Calculated properties

crystal; symmetry; system; functional; remark; result
B_Si + H near the SiO₂/Si(001) interface; -; 0.6 Å into the Si from interface 1; HSE06 hybrid DFT; "one site in one model; one charge is only metastable; this method missed its lab check"; "Et − Ev (+1/0), Si -1.60 eV; Et − Ev (0/-1), Si 3.26 eV; Et − Ev (0/-2), Si 2.15 eV"
monoclinic HfO₂; -; carbon–tin complex (C_{O}–Sn_{Hf}), on the O site with 3 Hf neighbours at a mean 2.08 Å, net spin 2 μB at charge 0 and 1 μB at charge -1, in a metastable form at charge -1; DD-r2SCAN; "one charge is never the lowest (negative U); the spin is unsure; the host also self-traps holes; such values missed their lab check"; free-to-bound emission linewidth at 0 K (hole capture in charge state -1) 0.51 eV
uncoated rutile-phase GeO₂(110); -; ordered monolayer of C6H6O (R-OH → RO* + H*, R = phenyl, H* on a surface anion); BEEF-vdW on rev-vdW-DF2 geometries; "not checked against measurements; sensitive to the slab's thickness; a small difference, which magnifies errors; at one density or more, protons moved, so the layer isn't quite the equation's product"; ΔE_rxn per additional molecule for a coverage change from 3.74 to 4.20 nm⁻² (exothermic if negative) -0.5 eV
hexagonal SiC (4H, P6₃mc) with 3.0×10²¹ O atoms/cm³ occupying 6.25% of the C positions; -; periodic array of neutral dopants, site beside 4 Si (hexagonal), at the undoped r2SCAN lattice, site symmetry m, no spin-orbit coupling; TASK on r2SCAN geometries; "not checked against measurements; the structure may be peculiar to so small a cell; another form is close in energy, and other methods may prefer it"; "host-core-aligned shift of the valence band maximum (VBM) with doping -0.192 eV; unfolded spectral weight of the valence band maximum 82 %; O-projected weight of the valence-band edge 0.9 %"
amorphous Ga2O3; -; Ga atom (bonded to 4 O at 1.80 to 1.85 Å), defect-free, quenched sample 5; LAK on r2SCAN geometries; "such values missed their lab check; a learned potential made the glass; the sign means little, as η is near 1"; quadrupole interaction constant C_Q of the ⁷¹Ga nucleus 13.2 MHz
ZrHfO₄; Pc; lanthanum–vacancy complex (La_{Zr}–V_{O}), polar orthorhombic phase, Hf and Zr in alternate (001) planes, charge 0, spin 1/2, on the O site with 1 Hf and 2 Zr at a mean 2.11 Å, about C1 symmetry, nucleus: Hf with 7 O at 2.03 to 2.26 Å, 3.51 Å from the atom with the most spin; r2SCAN on HSE06 geometries; the isotropic part lacks core polarization; "¹⁷⁷Hf isotropic hyperfine parameter a_iso 21.8 MHz; dipolar ¹⁷⁷Hf hyperfine coupling constant T (A∥ = a_iso + 2T) 0.69 MHz"
orthorhombic TiSi₂; Fddd; randomly distributed substitutional Nb on Ti sites, 2.9 per 100 lattice sites, or 9% of the Ti sites; DFT (PBEsol); -; electronic density of states at the Fermi energy, N(EF) 0.35 states/(eV atom)
tetragonal Nb₄N₃; I4/mmm; V_N–Cl complex, the lowest of the inequivalent N sites; PBEsol on rescaled r2SCAN geometries; "not checked against measurements; includes the vacancy's move to another kind of site"; "log₁₀ cv for 50% Cl trapping at 100 °C (cv in vacancies per host atom) -12.8; log₁₀ cv for 50% Cl trapping at 400 °C (cv in vacancies per host atom) -7.3; log₁₀ cv for 50% Cl trapping at 800 °C (cv in vacancies per host atom) -4.7"
Al(N(CH3)2)3 adsorbed on Al/Cu-terminated θ-CuAl2(101); -; -; detailed balance with unit sticking on r2SCAN+rVV10//rev-vdW-DF2; the same calculation in rev-vdW-DF2 missed its lab check on binding energies; "log10 of the rate constant for desorption in s⁻¹ at 200 °C -9.1; log10 of the rate constant for desorption in s⁻¹ at 300 °C -4.2; log10 of the rate constant for desorption in s⁻¹ at 400 °C -0.9"
Nb on N's site in free-standing monolayer h-BN; -; -; HSE06 hybrid DFT; -; "favored charge state with the Fermi energy at the gap centre 0.00 e; largest stable q (signed) 1 e; smallest stable q (signed) -1 e"
reaction Mo(PhMe)2* → Mo(cyclo[C(CH2)CHCHCHCHCH])(PhMe)* + H* on Mo(110) precovered with 9.1 H per nm²; -; 1.75 nm² cell; rev-vdW-DF2; -; "transition-state C–H bond length for the bond being broken 1.46 angstrom; abs(ν_imag) at the TS, rigid slab 923 cm^-1; transition-state net Bader charge of the adsorbate -0.76 e; ZPE(TS) − ZPE(reactant state) -0.16 eV"
α-Al2O3; R-3c; La on Al's site next to Zn on Al's site, charge 0, spin 1/2, about C1 symmetry, nucleus: Al with 6 O at 1.85 to 1.96 Å, 1.9 Å from the atom with the most spin; r2SCAN on HSE06 geometries; the isotropic part lacks core polarization; "isotropic ²⁷Al HFCC -11.9 MHz; ²⁷Al anisotropic hyperfine constant b (A∥ = a + 2b) 1.67 MHz"